Calculated properties

Within rigid-ion Morse (force field), Ba2SrTi3O9 (P4/mmm, No. 123) (-4.5% uniaxial strain along [100]) is found to have an atomic volume of 12.4 Å3/atom. Within PW91, LiZrPt2 (Fm-3m, No. 225) (at 6 GPa) is found to have an atomic volume of 16.0 Å3/atom. Within PBE+D3, Ba2Ag2PBi (P-6m2) (remark: doubtful) is found to have a mean density of states in a window of roughly ±0.2 eV centred on E_F of 0.090 states/eV per atom. Within rev-vdW-DF2, TaPbCSn (P3m1, No. 156) is found to have an atomic volume of 20.2 Å3/atom.